Calculated properties

When Mo2LaC2 in No. 139 is calculated with HSE06, the calculated electronic band gap is 0.0 eV.